Compound; Symmetry; Case; Method; Remark; γ-surface energy at the full slip vector, atoms relaxed only perpendicular to the slip plane [mJ/m²]
IrAl; Pm-3m; shear displacement of 1/2[1-11] across the (110) slip plane; LDA on r2SCAN geometries; not checked against measurements; 1401
rhodium aluminide; Pm-3m; shear displacement of 1/2[11-1] across the (112) slip plane; PBEsol on r2SCAN geometries; not checked against measurements; 1514
NiGa; Pm-3m; shear displacement of 1/2[1-11] across the (110) slip plane; LDA on r2SCAN geometries; not checked against measurements; 556